LAK on r2SCAN geometries predicts that an O atom (bonded to 1 In and 2 Ga; 3.33 Å from the defect) at interstitial H (charge -1; as a hydroxyl; nearest metals Zn at 2.4 Å, Ga at 2.4 Å, Zn at 2.7 Å, In at 3.1 Å and In at 3.3 Å) in a-InGaZnO4 (remark: such values missed their lab check; a learned potential made the glass; metals trap two of the electrons, and in HSE06 such forms are almost never as stable as charge +1; includes a lasting rearrangement of the glass) has a ¹⁷O quadrupole coupling C_Q (eQV_zz/h) of 4.46 MHz.